DFT results

DFT (r2SCAN) predicts that orthorhombic gold gallium oxide (Au3GaO4) [Cmmm] has a K0 of 157 GPa.

r2SCAN+rVV10 predicts that rhombohedral Ba4Ag2PbBi2Te6 [R-3m] has a K0 of 37 GPa.

DFT-PBEsol predicts that tetragonal vanadium cobalt hydride (VCo4H5) [I4/m] has a K0 of 250 GPa.

DFT (r2SCAN) gives Mn2CoGe2 [Pnma] a K0 of 105 GPa.

DFT (r2SCAN) gives cubic ordered BaZr0.5Ti0.5O3 [Fm-3m] a K0 of 172 GPa.

DFT (r2SCAN) predicts that hexagonal iron cobalt nickel boride (FeCo3Ni3B3) [P63mc] has a K0 of 237 GPa.

r2SCAN+rVV10 predicts that Cd5SeS4 [R3m] has a K0 of 61 GPa.

r2SCAN+U predicts that NaAg2Cu2Fe5Se10 [I-4] has a K0 of 56 GPa.